With PBEsol ΔSCF on r²SCAN+rVV10 geometries, we obtain for a surface Zr atom (bonded to 6 O, and to Cl of the adsorbate; 1.5 Å below the adsorbate-free surface's top heavy atom) beside reacted SiH2Cl2 (split into SiH2 (on O) and 2 × Cl (on Zr)) on hydroxylated monoclinic ZrO2(-111), with 4.5 bridging OH per nm² (coverage 0.75 per nm²) (remark: its lab check passed, but had no case like this; other products may be lower; less sure for a transition metal in a compound) a Zr 3d5/2 CLS relative to the substrate component of -0.21 eV.
With PBEsol, we obtain for the Σ67 [1$\bar{1}$0](337) STGB in fcc Ir (remark: not checked against measurements; the work of separation may be too high; may not be converged) a work of separation per unit area of 5.05 J/m².